{"formula": "underdense amorphous InGaZnO4 of density 5.53 g/cm³", "case": "O atom (bonded to 1 Ga and 3 Zn; to 1 In, 1 Ga and 2 Zn without the defect; 2.19 Å from the defect) at an O vacancy holding one H (charge -1; as H on metal; the missing O was bonded to 1 In, 2 Ga and 1 Zn; nearest metals Ga at 1.8 Å, In at 2.5 Å, Ga at 2.5 Å, Zn at 2.7 Å and Zn at 2.9 Å)", "xc": "DFT (r2SCAN)", "remark": "such values missed their lab check; a learned potential made the glass; it may ionize in a larger cell; metals trap two of the electrons, and in HSE06 such forms are almost never as stable as charge +1; includes a lasting rearrangement of the glass", "quadrupole coupling C_Q of ¹⁷O [MHz]": 3.45, "field-gradient asymmetry η": 0.64}